Computed values

crystal  symmetry  system  functional  result
Al4CuIrRu2  P4/mmm, no. 123  gallium on the aluminum site (GaAl), 1 in every 16 substituted  DFT-HSE06  density of states within about 0.4 eV of the Fermi energy 0.195 states/eV per atom
Al8CoLa2  P4/mmm, no. 123  neutral antisite aluminum on the lanthanum sublattice (AlLa), 33-atom simulation cell, with respect to the elemental phases  DFT-PBEsol  ΔEf 2.40 eV